Crystal; Symmetry; Case; Functional; Remark; Result
Mn₂CoPdNi₄; Pmmm; -; DFT-PBEsol; -; "electronic density of states near the Fermi level (within about 0.4 eV) 1.214 states/eV per atom; spin polarization around the Fermi energy 13.82 %; maximum spin magnetic moment on a single atom 3.024 Bohr magnetons"
CaCr₂B₆; Immm; neutral Cr-site vacancy (V_Cr), periodic cell with 27 atoms; DFT-r2SCAN; -; electronic density of states near the Fermi level (within about 0.4 eV) 0.330 states/eV per atom
TiCu₉; C2/m; -; DFT-PBEsol; -; electronic density of states near the Fermi level (within about 0.4 eV) 0.425 states/eV per atom
HfNi₆Sn; P4/mmm; Ga-on-Sn substitution (Ga_Sn), on 1 of 4 sublattice sites; rev-vdW-DF2; doubtful: the average over energy may be far from the value at the Fermi level itself, and can even change the other way; electronic density of states near the Fermi level (within about 0.4 eV) 0.650 states/eV per atom